{"compound": "V2SiSb3", "space_group": "#115", "system": "lattice parameters set to Ti2SiSb3 values", "method": "HISS+SOC", "DOS near EF (about ±0.2 eV) [states/eV per atom]": 0.298}